First-principles data

| Crystal | Case | Theory | Remark | Result |
|---|---|---|---|---|
| pristine ruthenium (0001) substrate | O atom (in CO; bonded to C) of reacted COS (split into CO (on Ru) and S (on Ru)), coverage = 0.99/nm2 | r2SCAN ΔSCF on r2SCAN+rVV10 geometries | its lab check passed, but had no case like this; other products may be lower | core-level O 1s binding energy (from the Fermi level, calibrated to one measured line) 531.72 eV |
| bare amorphous InGaZnO4 | surface O atom (bonded to Ga, and to Ti of the adsorbate; 0.3 Å above the adsorbate-free surface's top heavy atom) beside reacted Ti(NMe2)4 (split into C6H18N3Ti (on O and Zn) and C2H6N (on Ga)), coverage 0.86 per nm² | HSE06 ΔSCF on r2SCAN+rVV10 geometries | its lab check passed, but had no case like this; one small patch, and a learned potential made the glass; other products may be lower | core-level O 1s binding energy (from the vacuum level of the adsorbate-free surface, calibrated to one measured line) 536.81 eV; core-level O 1s binding-energy shift (relative to the substrate's own line) 0.76 eV |
| dehydrated a-SiO2 (strained, exposed Si sites, 1.4 free OH nm⁻²) | surface O atom (bonded to H and Si; 0.8 Å below the adsorbate-free surface's top heavy atom) beside reacted hexafluoroacetylacetone (enol) (split into C5HF6O2 (on Si) and H (on O)), coverage = 0.69/nm2 | HSE06 ΔSCF on r2SCAN+rVV10 geometries | its lab check passed, but had no case like this; one small patch, and a learned potential made the glass; the surface is metastable, as it has a lower form; other products may be lower | core-level O 1s binding energy (from the vacuum level of the adsorbate-free surface, calibrated to one measured line) 538.26 eV; core-level O 1s binding-energy shift (relative to the substrate's own line) 0.10 eV |
| hydroxylated α-Al2O3(0001) surface with 15.3 bridging OH groups per nm² | O atom (bonded to C and Ti; accepting 2 H bonds from O; one of 4 alike) of intact adsorbed Ti(OiPr)4, coverage = 0.73/nm2 | r2SCAN ΔSCF on r2SCAN+rVV10 geometries | its lab check passed, but had no case like this | core-level O 1s binding energy (from the vacuum level of the adsorbate-free surface, calibrated to one measured line) 535.61 eV; core-level O 1s binding-energy shift (relative to the substrate's own line) 1.37 eV; initial-state part of the O 1s shift (relative to the substrate's own line) 1.76 eV; final-state (screening) part of the O 1s shift (relative to the substrate's own line) -0.39 eV |
| hydroxylated m-HfO2(-111) slab with 2.3 singly coordinated and 2.3 bridge-bonded OH groups per nm² of surface | O atom (in C9H17HfN2O3; bonded to 2 O) of the adsorbed product of the step O-Hf(C5H5)(NMe2)2* + O3 → O-Hf(C5H5)(NMe2)(NMeCH2-OOOH)* (earlier: HfCp(NMe2)3 binds at O-H and loses NMe2 as HNMe2), coverage = 0.76/nm2 | HSE06 ΔSCF on r2SCAN+rVV10 geometries | its lab check passed, but had no case like this; the product may have lower forms; less sure, as electrons probably drifted into a level that the hole pulls down | core-level O 1s binding energy (from the vacuum level of the adsorbate-free surface, calibrated to one measured line) 540.19 eV; core-level O 1s binding-energy shift (relative to the substrate's own line) 5.00 eV |
| pristine tungsten (110) substrate | O atom (bonded to 3 W of the surface) of reacted NO (split into N (on W) and O (on W)), coverage = 0.88/nm2 | PBEsol ΔSCF on r2SCAN+rVV10 geometries | its lab check passed, but had no case like this; other products may be lower | core-level O 1s binding energy (from the Fermi level, calibrated to one measured line) 530.83 eV |
| Si(100)-(2×1) with the dangling bond of every dimer atom saturated by one H | O atom (in C11H21O2; bonded to H and C; donating an H bond to O) of reacted 2,2,6,6-tetramethyl-3,5-heptanedione (enol) (turned into C11H21O2 (with H from the slab, on Si)), coverage = 0.42/nm2 | PBEsol ΔSCF on r2SCAN+rVV10 geometries | its lab check passed, but had no case like this; other products may be lower | core-level O 1s binding energy (from the vacuum level of the adsorbate-free surface, calibrated to one measured line) 537.24 eV |
| clean anatase-TiO2(101) slab | surface O atom (bonded to 3 Ti; 0.6 Å below the surface's top heavy atom; one of 6 alike) | HSE06 ΔSCF on r2SCAN+rVV10 geometries | - | core-level O 1s binding energy (from the vacuum level, calibrated to one measured line) 536.00 eV; core-level O 1s binding-energy shift (relative to the substrate's own line) 0.36 eV |
| monoclinic-phase HfO2(010) capacitor with Mo(110) electrodes and 5.6 excess O atoms per nm² | O atom (bonded to 2 Hf at 2.01 to 2.16 Å and 1 Mo at 2.14 Å; 2.1 Å into the monoclinic HfO2(010) from the electrode's outer plane) in a stack | r2SCAN ΔSCF | atoms' shifts narrowly missed their lab check; one small model of the interface; the oxide's binding energies are probably too high | core-level O 1s binding energy (from the Fermi level, calibrated to one measured line) 530.03 eV |
| bare AlN(10-10) | O atom (in OH; bonded to H, and to Al of the surface) of reacted H2O (split into OH (on Al) and H (on N)), coverage 1.08 per nm² | HSE06 ΔSCF on r2SCAN+rVV10 geometries | its lab check passed, but had no case like this; other products may be lower | core-level O 1s binding energy (from the vacuum level of the adsorbate-free surface, calibrated to one measured line) 535.54 eV |
| metal-insulator-metal stack (amorphous Al2O3, TiN(001) electrodes, O excess of 5.2 atoms/nm²) | O atom (bonded to 2 Al at 1.80 to 1.82 Å and 1 Ti at 1.91 Å; 2.5 Å from the defect's centre; 1.8 Å into the amorphous Al2O3 from the electrode's outer plane) at an O vacancy (1.9 Å into the amorphous Al2O3 from the electrode's outer plane) in a stack | LAK ΔSCF on r2SCAN geometries | atoms' shifts narrowly missed their lab check; one small model of the interface; the stack has a lower, rebuilt form; the oxide's binding energies are probably too high | core-level O 1s binding energy (from the Fermi level, calibrated to one measured line) 530.59 eV |
| p(2×1)-O/Mo(110) (0.5 ML, threefold hollow) | O atom (in C5O5W; bonded to C; O-C 1.15 Å; one of 3 alike) of reacted W(CO)6 (split into C5O5W (on Mo and O) and CO (on Mo)), coverage = 0.89/nm2 | r2SCAN ΔSCF on r2SCAN+rVV10 geometries | its lab check passed, but had no case like this; other products may be lower | core-level O 1s binding energy (from the Fermi level, calibrated to one measured line) 532.52 eV |
| amorphous HfO2/amorphous InGaZnO4 heterostructure | mean line of the regular O atoms inside the amorphous InGaZnO4 in a stack | PBEsol ΔSCF on HSE06 geometries | one small model of the interface | core-level O 1s binding energy (from the valence band maximum of amorphous InGaZnO4, calibrated to one measured line) 528.93 eV |
| pristine copper (111) substrate | O atom (bonded to C; one of 4 alike) of intact adsorbed W(CO)6, coverage = 1.14/nm2 | RPBE ΔSCF on r2SCAN+rVV10 geometries | its lab check passed, but had no case like this; at best metastable, as a reacted form is lower; a charge-transfer final state, so the main line may lie higher | core-level O 1s binding energy (from the Fermi level, calibrated to one measured line) 532.85 eV |
| Si0.5Ge0.5(100), with OH on each dimer's Si and H on its Ge, on alternate sides of the row | O atom (in O2; bonded to O, and to Si of the surface; one of 2 alike) of reacted O2 (inserted into a surface Si-Si bond), coverage 0.82 per nm² | r2SCAN ΔSCF on r2SCAN+rVV10 geometries | one random arrangement of the alloy; other products may be lower; less sure, as electrons probably drifted into a level that the hole pulls down | core-level O 1s binding energy (from the vacuum level of the adsorbate-free surface, calibrated to one measured line) 536.04 eV |
| TiN(001)/m-ZrO2(010)/TiN(001) (+5.5 O/nm²) | O atom (bonded to 1 Ti at 1.98 Å and 2 Zr at 2.08 to 2.17 Å; 0.9 Å from the defect's centre; 2.0 Å into the monoclinic ZrO2(010) from the electrode's outer plane) at an O vacancy (2.0 Å into the monoclinic ZrO2(010) from the electrode's outer plane) in a stack | PBEsol ΔSCF on r2SCAN geometries | atoms' shifts narrowly missed their lab check; one small model of the interface; includes a wider rearrangement of the stack; atoms move off their sites; the defect has rebonded away from its first site; the oxide's binding energies are probably too high | core-level O 1s binding energy (from the Fermi level, calibrated to one measured line) 530.37 eV |
| OH-terminated m-ZrO2(-111) (4.5 bridging OH nm⁻²) | surface O atom (bonded to H and 2 Zr, and to Hf of the adsorbate; 0.2 Å below the adsorbate-free surface's top heavy atom) beside the adsorbed product of the step O-HfCl3* + H2O → O-HfCl2(OH)* + HCl (earlier: HfCl4 binds at O-H and loses Cl as HCl), coverage = 0.75/nm2 | PBEsol ΔSCF on r2SCAN+rVV10 geometries | its lab check passed, but had no case like this; the product may have lower forms | core-level O 1s binding energy (from the vacuum level of the adsorbate-free surface, calibrated to one measured line) 536.79 eV; core-level O 1s binding-energy shift (relative to the substrate's own line) 1.96 eV |
| TiN(001)/HfO2(010)/TiN(001) heterostructure with HfO2 in the monoclinic phase | O atom (bonded to 3 Hf at 2.07 to 2.16 Å; 2.0 Å from the defect's centre; 3.6 Å into the monoclinic HfO2(010) from the electrode's outer plane) at an O vacancy (2.0 Å into the monoclinic HfO2(010) from the electrode's outer plane) in a stack | r2SCAN ΔSCF | atoms' shifts narrowly missed their lab check; one small model of the interface; the stack has a lower, rebuilt form; the oxide's binding energies are probably too high | core-level O 1s binding energy (from the Fermi level, calibrated to one measured line) 531.02 eV |
| clean Si-Co-Si trilayer-terminated CoSi2(111) | O atom (bonded to H and C; donating an H bond to O) of intact adsorbed hexafluoroacetylacetone (enol), coverage = 0.91/nm2 | r2SCAN ΔSCF on r2SCAN+rVV10 geometries | its lab check passed, but had no case like this | core-level O 1s binding energy (from the Fermi level, calibrated to one measured line) 532.11 eV |
| HfO2/Ge(001) | mean line of the regular O atoms inside the amorphous HfO2 in a stack | PBEsol ΔSCF on HSE06 geometries | one small model of the interface | core-level O 1s binding energy (from the valence band maximum of Ge, calibrated to one measured line) 529.93 eV |
| bare RuAl(110) surface | O atom (in CO; bonded to C) of reacted Mo(CO)6 (split into C5MoO5 (on Al and Ru) and CO (on Al and Ru)), coverage = 1.00/nm2 | r2SCAN ΔSCF on r2SCAN+rVV10 geometries | its lab check passed, but had no case like this; other products may be lower | core-level O 1s binding energy (from the Fermi level, calibrated to one measured line) 530.74 eV |
| SiO2 on Si(001) (model 4) | mean line of the regular O atoms inside the amorphous SiO2 in a stack | r2SCAN ΔSCF on HSE06 geometries | one small model of the interface | core-level O 1s binding energy (from the valence band maximum of Si, calibrated to one measured line) 532.61 eV |
| pristine rhodium (111) substrate | O atom (in O3Ru; bonded to Ru) of reacted RuO4 (split into O3Ru (on Rh) and O (on Rh)), coverage = 1.01/nm2 | RPBE ΔSCF on r2SCAN+rVV10 geometries | its lab check passed, but had no case like this; other products may be lower | core-level O 1s binding energy (from the Fermi level, calibrated to one measured line) 529.36 eV |
| bare NiAl(110) surface | O atom (bonded to C; one of 4 alike) of intact adsorbed W(CO)6, coverage = 1.08/nm2 | PBEsol ΔSCF on r2SCAN+rVV10 geometries | its lab check passed, but had no case like this; at best metastable, as a reacted form is lower | core-level O 1s binding energy (from the Fermi level, calibrated to one measured line) 532.66 eV |
| amorphous HfO2 between W(110) electrodes | O atom (bonded to 1 Hf at 2.04 Å and 3 W at 2.09 to 2.16 Å; 1.2 Å outside the electrode's outer plane) in a stack | r2SCAN ΔSCF | atoms' shifts narrowly missed their lab check; one small model of the interface; the stack has a lower, rebuilt form; the oxide's binding energies are probably too high | core-level O 1s binding energy (from the Fermi level, calibrated to one measured line) 531.68 eV |
| hydroxylated (0001) surface of wurtzite ZnO with 5.6 bridging OH groups per nm² | surface O atom (bonded to Zn, and to Hf of the adsorbate; accepting an H bond from O; 0.5 Å above the adsorbate-free surface's top heavy atom) beside the adsorbed product of the step O-H* + Hf(NMe2)4 → O-Hf(NMe2)3* + HNMe2, coverage = 0.92/nm2 | HSE06 ΔSCF on r2SCAN+rVV10 geometries | its lab check passed, but had no case like this; the slab has an unscreened polarization field; the slab's own field lowers the top's lines by roughly 0.2 eV against the substrate's; the product may have lower forms | core-level O 1s binding energy (from the vacuum level of the adsorbate-free surface, calibrated to one measured line) 532.36 eV; core-level O 1s binding-energy shift (relative to the substrate's own line) -0.76 eV |
| Mo/a-Al2O3/Mo junction with (110)-oriented electrodes | O atom (bonded to 2 Al at 1.67 to 1.70 Å with an angle of 149°; 5.4 Å into the amorphous Al2O3 from the electrode's outer plane) in a stack | r2SCAN ΔSCF | atoms' shifts narrowly missed their lab check; one small model of the interface; the stack has a lower, rebuilt form; the oxide's binding energies are probably too high | core-level O 1s binding energy (from the Fermi level, calibrated to one measured line) 530.80 eV |
| hydroxylated (111)-oriented MgO slab with 13.1 bridged OH groups per nm² | surface O atom (bonded to H, and to Si of the adsorbate; donating an H bond to O; 0.8 Å above the adsorbate-free surface's top heavy atom) beside intact adsorbed SiCl4, coverage = 1.09/nm2 | PBEsol ΔSCF on r2SCAN+rVV10 geometries | its lab check passed, but had no case like this; a bond of the surface opens | core-level O 1s binding energy (from the vacuum level of the adsorbate-free surface, calibrated to one measured line) 535.29 eV; core-level O 1s binding-energy shift (relative to the substrate's own line) 2.93 eV |
| bare TiN(100) surface | O atom (bonded to C, and to Ti of the surface) of intact adsorbed butanal, coverage = 0.86/nm2 | r2SCAN ΔSCF on r2SCAN+rVV10 geometries | its lab check passed, but had no case like this | core-level O 1s binding energy (from the Fermi level, calibrated to one measured line) 530.53 eV |